| compound | symmetry | system | method | remark | result |
|---|---|---|---|---|---|
| a single Ni adatom at a B step (with a triangular microfacet) of Pt(111) | - | - | RPBE | the same calculation in r2SCAN+rVV10 missed its lab check on barriers | energy barrier for adatom hops across the upper terrace 0.239 eV; activation energy for adatom hopping along the foot of the step 0.286 eV; descent saddle-point energy for the hop mechanism, relative to the upper-edge adsorption site 0.530 eV; Schwoebel barrier for hopping over the step edge (descent saddle less terrace saddle) 0.286 eV; step-down diffusion barrier via atomic exchange, relative to the upper-edge site 0.650 eV; ES barrier for descent by exchange, E_saddle(step) − E_saddle(terrace) 0.406 eV |
| diamond cubic silicon | - | interstitial nickel neighboring substitutional gallium, N↑ − N↓ equivalent to 1 μB at q = 0 and 0 μB at q = -1 | HISS | such values missed their lab check | ΔE_rel at q = 0, initial geometry q = -1 0.13 eV; Huang-Rhys parameter for charge state 0, from the relaxed geometry of charge state -1 6.4; effective phonon energy ħΩ in charge state 0, along the 0/-1 configuration coordinate 20 meV; ΔE_rel at q = -1, initial geometry q = 0 0.13 eV; Huang-Rhys parameter for charge state -1, from the relaxed geometry of charge state 0 6.2; effective phonon energy ħΩ in charge state -1, along the 0/-1 configuration coordinate 21 meV |
| a-In-Ga-O (cation ratio In:Ga = 2:1) | - | In atom (bonded to 5 O; to 6 O without the defect; 2.65 Å from the defect) at an O vacancy (charge +2; the missing O was bonded to 2 In and 1 Ga; nearest metals Ga at 2.6 Å, In at 2.6 Å, In at 2.8 Å, In at 3.2 Å and In at 3.4 Å) | r2SCAN meta-GGA | such values missed their lab check, which had only other elements; a learned potential made the glass; includes a lasting rearrangement of the glass | ¹¹⁵In NMR quadrupolar coupling parameter C_Q 265 MHz; quadrupolar asymmetry 0.67 |
| ordered In₀.₇₅Al₀.₂₅As | P4̄3m | manganese atom occupying an indium lattice site, alloy with ordered site occupancies | DD-RSH-CAM | this method missed its lab check | most positive stable charge 0.00 e; lowest stable charge state -1 e |
| chlorine-passivated Ge(100)-2×1 surface with one chlorine atom on each dimer atom | - | etch step (*Ge)2(*GeCl)GeCl + H2O(g) → (*Ge)2GeCl(OH) + *GeHCl (H2O breaking the Ge-Ge dimer bond), A_cell = 1.28 nm² | RPBE//r²SCAN+rVV10 | not checked against measurements | adsorption energy E_ads before reaction (negative = exothermic) 0.07 eV |
| TiO₂(001) (anatase, hydroxylated, terminal OH at 4.7 nm⁻²) | - | F atom (bonded to Hf, and to Ti of the surface; one of 3 alike) of intact adsorbed HfF4, adsorbed at a surface density of 0.78 × 10¹⁴ per cm² | r²SCAN ΔSCF on r²SCAN+rVV10 geometries | not checked against measurements; the real surface's full reconstruction is left out | F 1s binding energy minus that of F bonded to Hf in gaseous HfF₄ -2.20 eV; F 1s CLS in the initial-state approximation, relative to F bonded to Hf in isolated HfF₄ molecules -0.22 eV; final-state relaxation contribution to the F 1s chemical shift from fluorine bonded to hafnium in the free HfF₄ molecule -1.98 eV |
| amorphous SiO₂ (4.1 OH/nm²) | - | etch step (*O)3SiF + HF(g) + NH3(g) → (*O)2SiF2 + *OH + NH3(g) (HF breaking the Si-O back bond, with NH3 as the proton's relay), initial bond lengths at one Si site: Si–F 1.59 Å, Si–O 1.60, 1.63, 1.63 Å, cell area 1.45 nm² | transition-state theory on ωB97M-V//r²SCAN+rVV10 | r2SCAN+rVV10 missed its lab check on barriers; one patch of a glass that a learned potential made; one site of one small amorphous model; the reference surface relaxed to a lower form; the surface is metastable, as it has a lower form | log10 of the kinetic constant in s⁻¹ for the adsorbed molecule passing over the barrier at 25 °C 5.6; log10 of the kinetic constant in s⁻¹ for the adsorbed molecule passing over the barrier at 250 °C 8.9; log10 of the kinetic constant in s⁻¹ for the adsorbed molecule passing over the barrier at 600 °C 10.7 |
| wurtzite beryllium oxide | P6₃mc | interstitial hydrogen neighboring interstitial hydrogen, charge 0, C3v symmetry, local vibrational mode: the highest of 3, mainly a stretch of H-H | r2SCAN meta-GGA | - | mode kinetic energy fraction on the second of the defect's two H atoms 0.51; kinetic energy distribution (KED) fraction for one of the two H atoms in the defect 0.48; vibration angle from the c-axis for the other defect H atom 0 ° |
| BiSbTe3 | P2/m | N on Te's site, an ordered alloy, on the 2n site with 1 Sb + 2 Bi neighbours at a mean 3.04 Å | DD-RSH-CAM + a hydrogenic model with r²SCAN's band mass | an unsure finite-size correction; spin-orbit coupling matters here, and is left out; this method missed its lab check | E(0/-) - E_VBM 0.00 eV; E_CBM - E(0/-) 0.47 eV |
| amorphous In-Zn oxide (In:Zn = 5:1) | - | H atom (neighbours In at 1.94 Å (which has 5 O), In at 1.99 Å (5 O); nearest O at 2.60 and 2.74 Å) at interstitial H (charge -1; as H on metal; nearest metals In at 1.9 Å, In at 2.0 Å, In at 2.9 Å, In at 3.1 Å and In at 3.3 Å) | r2SCAN meta-GGA | such values missed their lab check, which had only other elements; a learned potential made the glass; usually not the lowest form at this charge; includes a lasting rearrangement of the glass | NQCC C_Q for ²H 0.044 MHz; quadrupolar asymmetry 0.31 |
| alpha-Al2O3 | R-3c | Si on Al's site next to interstitial H, net spin 1 μB at charge +1 and 0 μB at charge 0, in a metastable form at charge +1 | DD-r²SCAN | one charge is never the lowest (negative U); such values missed their lab check | vertical luminescence energy for conduction-band electron capture, initial defect charge +1 1.91 eV; E_opt (vertical), electron photoionization to the conduction band from charge 0 7.38 eV; vertical emission energy for recombination of a valence band hole with the defect in charge state 0 2.77 eV; vertical hole photoionization energy of the defect in charge state +1 8.23 eV |
| Rh6 cluster adsorbed on clean IrO₂(110) | - | lowest-energy non-flat-lying structure | r²SCAN+rVV10 | the thin slab distorts | minimum intra-cluster Rh-Rh bond length 2.44 Å; min. distance to a surface oxygen atom 2.02 Å; Bader net charge on the supported cluster (positive = electron-deficient) 1.85 e; ms of the cluster (Hirshfeld, net) 1.9 μ_B; adhesion energy of the cluster to the support, without cluster relaxation energy (positive = attractive) 13.34 eV |
| reaction Rh(C2H4)2(acac)* → Rh(C2H4)2* + acac* on Rh(211) precovered with 7.9 O per nm² | - | 1.78 nm² cell, acac: acetylacetonate | harmonic transition-state theory on rev-vdW-DF2 | this method missed its lab check on clean surfaces' barriers; the barrier may be too high, as the path starts above the reactants' lowest state; the saddle has no imaginary mode on a rigid slab; the layer rearranges into a higher form than its reference, and a lower one may exist; any barrier to entering the layer is left out; DFT didn't follow the whole path; may be too fast, as any rise to the separated fragments isn't counted | log10 of the reactive uptake coefficient at 300 °C, excluding site blocking by the layer -5.2 |
| ordered Hf₀.₅Zr₀.₅O₂ | Pc | oxygen self-interstitial, N↑ − N↓ equivalent to 1 μB at q = +1 and 0 μB at q = 0 | DD-r²SCAN | one charge is never the lowest (negative U); the carrier changes its orbital on the way; the host also self-traps holes; such barriers missed their lab check, and real ones can be far lower | non-radiative hole-capture barrier by Marcus theory, starting from charge state 0 0.00 eV |
| Si₄O₅N₂/Si(001) | - | Si atom (bonded to 2 O at 1.58 to 1.64 Å and 2 N at 1.74 to 1.77 Å; bonded to the added O; 2.0 Å into the amorphous Si4O5N2 from the interface) at a Si dangling bond (backed by two N and one O) with added O (charge -1; 2.7 Å into the amorphous Si4O5N2 from the interface) in a stack | HSE06 hybrid DFT | one small model of the interface | ground-state intrinsic atomic orbital (IAO) charge on the silicon atom 1.66 e |
| tungsten | Im3̄m | Pt_W at a ⟨100⟩-type edge dislocation, dislocation with b = ⟨100⟩ lying along ⟨011⟩ in the (011) slip plane, defect–image distance 8.9 Å along the line | GGA-PBEsol | the same calculation in r2SCAN missed its lab check | defect–dislocation interaction energy, with attraction counted as positive 1.92 eV |
| wurtzite aluminum nitride | - | nitrogen vacancy defect neighboring a germanium atom occupying an aluminum lattice site, charge -3, spin 1/2, about Cs symmetry, nucleus: Al with 3 N at 1.91 to 1.92 Å and 1 Ge at 2.37 Å, 2.37 Å from the atom with the most spin | r²SCAN on HSE06 geometries | the isotropic part lacks core polarization | ²⁷Al isotropic hyperfine coupling constant -25.3 MHz; ²⁷Al dipolar hyperfine coupling b (A∥ = a_iso + 2b) 1.38 MHz |
| CuInP2S6-type monolayer of CuGaP2Se6 in its polar form | - | the polar form is taken with its dipole pointing up, in an applied vertical field D/ε0, positive upward, atoms held fixed, steps are vacuum above minus below, without the applied field's own drop | r²SCAN+rVV10 | not checked against measurements | potential jump in a -2 V/nm applied perpendicular field -726.1 mV; potential jump in a -1 V/nm applied perpendicular field -182.6 mV; potential jump in a -0.4 V/nm applied perpendicular field 143.5 mV; potential jump in a 0 V/nm applied perpendicular field 360.9 mV; potential jump in a 0.4 V/nm applied perpendicular field 578.2 mV; potential jump in a 1 V/nm applied perpendicular field 904.3 mV |
| CuCl(ads) → Cu(ads) + Cl(ads) on Al-terminated θ-CuAl₂(001) with 6.2 co-adsorbed C₂H₅ per nm² present beforehand | - | slab cell with a surface area of 1.46 nm² | harmonic transition-state theory on RPBE//rev-vdW-DF2 | the surface itself rearranges; the layer rearranges into a lower form than its reference; an adsorbed atom has sunk below the surface; the layer has a lower arrangement that the search missed | log10 of the reverse rate constant in s⁻¹ at 300 °C, per site at unit coverages 2.3 |
| TaCl₅ on bare beta-Si₃N₄(0001) | - | molecular adsorbate, areal density 0.67 nm⁻² | rev-vdW-DF2//r²SCAN+rVV10 | not checked against measurements; partly dissociated, with a bond stretched by over 18%; the surface is metastable, as it has a lower form | adsorption energy E_ads (negative = exothermic) -4.09 eV |
| amorphous In₂O₃ (a-In₂O₃) | - | In atom (bonded to 6 O at 2.18 to 2.30 Å), sample 6, generated by quenching, no defect introduced | HSE06 on r²SCAN geometries | such values missed their lab check, which had only other elements; a learned potential made the glass | ¹¹⁵In NMR quadrupolar coupling parameter C_Q 130 MHz |
| Zr(CH₃C(CH₂)CH₃)I3* → ZrI₃* + CH₃C(CH₂)CH₃* on the Al-terminated D0_23-ZrAl₃(110) surface | - | - | optB88-vdW//rev-vdW-DF2 | the same calculation in rev-vdW-DF2 missed its lab check; only an estimate, as no saddle converged | activation energy (Ea) relative to the adsorbed reactant state 0.92 eV |
| Al(CH₃)₃* on Al-terminated RuAl(100) at a preadsorbed EtCp coverage of 2.5 nm⁻² | - | slab cell with a surface area of 1.61 nm² | r²SCAN+rVV10//rev-vdW-DF2 | the same calculation in rev-vdW-DF2 missed its lab check on clean surfaces; the clean surface's cell may differ in width; it binds differently on the clean surface | change in E_ads with respect to the pristine surface (positive = less strongly bound) 0.92 eV |
| amorphous In-Ga-Zn oxide (In:Ga:Zn = 3:2:1) | - | In atom (with a share of the trapped electrons; neighbours O at 2.10, 2.16 and 2.29 Å; nearest metal In at 2.99 Å; 2.49 Å from the defect) at interstitial H (charge -1; as a hydroxyl; nearest metals In at 2.5 Å, In at 2.6 Å, Ga at 2.6 Å, In at 2.6 Å and In at 2.8 Å) | r2SCAN meta-GGA | such values missed their lab check, which had only other elements; a learned potential made the glass; it may ionize in a larger cell; metals trap two of the electrons, and in HSE06 such forms are almost never as stable as charge +1 | ¹¹⁵In NMR quadrupolar coupling parameter C_Q 330 MHz; quadrupolar asymmetry 0.44 |